Calculated properties

| formula | case | theory | remark | number of cleaved back bonds in the supercell |
|---|---|---|---|---|
| tetragonal SrTiO<sub>3</sub>(001) with SrO termination, initially bare, after exchange of 0.8 O/nm², each for 2 Br | A = 1.21 nm² per surface cell | r2SCAN+rVV10 | - | 0 |
| initially clean bixbyite Y<sub>2</sub>O<sub>3</sub>(111) with 4.6 O atoms per nm² each replaced by 2 Br | A = 1.94 nm² per surface cell | r2SCAN+rVV10 | a rebuilt layer, which a real surface needn't reach | 6 |
| amorphous Si<sub>2</sub>N<sub>2</sub>O with 1.7 NH<sub>2</sub>, 3.4 OH and 3.4 NH per nm², after adsorbing 6.8 HCl per nm² | A = 1.18 nm² per surface cell | r2SCAN+rVV10 | a rebuilt layer, which a real surface needn't reach; one patch of a glass that a learned potential made; the starting surface has a lower form | 3 |
| initially clean Ir(100) after adsorption of 13.6 Cl atoms per nm² | A = 1.18 nm² per surface cell | r2SCAN+rVV10 | a rebuilt layer, which a real surface needn't reach | 16 |
| initially clean Ag(100) after adsorption of 3.0 O atoms per nm² | A = 1.33 nm² per surface cell | r2SCAN+rVV10 | - | 0 |
| initially clean Cu(100) after adsorption of 7.9 S atoms per nm² | A = 1.01 nm² per surface cell | r2SCAN+rVV10 | - | 0 |
| hydroxylated α-Al2O3(1-102), with 4.1 terminal OH and 4.1 bridging OH per nm², after adsorbing 3.3 HCl per nm² | 1.22 nm² cell | r2SCAN+rVV10 | the starting surface has a lower form | 0 |
| H-terminated Ge(110) (one H per top Ge atom) with 4.4 HF per nm² adsorbed | A = 1.36 nm² per surface cell | r2SCAN+rVV10 | a rebuilt layer, which a real surface needn't reach | 9 |
| initially clean InP(110) after adsorption of 10.9 I atoms per nm² | A = 1.47 nm² per surface cell | r2SCAN+rVV10 | a rebuilt layer, which a real surface needn't reach | 16 |
| initially clean Ta(110) after adsorption of 9.8 Cl atoms per nm² | A = 0.92 nm² per surface cell | r2SCAN+rVV10 | - | 0 |
| initially clean Au(100) after adsorption of 23.8 F atoms per nm² | A = 1.34 nm² per surface cell | r2SCAN+rVV10 | a rebuilt layer, which a real surface needn't reach | 50 |
| GaN(0001) carrying 0.75 F per outermost Ga atom, with 3.8 N/nm² each replaced by 3 F | A = 1.05 nm² per surface cell | r2SCAN+rVV10 | a rebuilt layer, which a real surface needn't reach; the polar slab has an unscreened field | 2 |
| initially bare Nb(110), after adsorbing 9.8 O per nm² | 0.92 nm² cell | r2SCAN+rVV10 | - | 0 |
| diamond(100)-2×1 with two H per dimer (one per atom) and an adsorbed HCl coverage of 1.0 nm⁻² | A = 1.01 nm² per surface cell | r2SCAN+rVV10 | a rebuilt layer, which a real surface needn't reach | 1 |
| H-covered 4H-SiC(000-1) face (H:C = 1:1 in the top layer) after 3.1 H per nm² are replaced by I | A = 0.98 nm² per surface cell | r2SCAN+rVV10 | on the hexagonally stacked one of this polytype's two terraces | 0 |
| initially clean rutile TiO<sub>2</sub>(110) with 3.5 adsorbed HBr molecules per nm² | A = 1.15 nm² per surface cell | r2SCAN+rVV10 | a rebuilt layer, which a real surface needn't reach; sensitive to the slab's thickness | 3 |
| initially adsorbate-free p(2×2) buckled-dimer Si<sub>0.5</sub>Ge<sub>0.5</sub>(100), bearing 3.3 adsorbed O atoms per nm² | A = 1.23 nm² per surface cell | r2SCAN+rVV10 | a rebuilt layer, which a real surface needn't reach; one random arrangement of the alloy | 4 |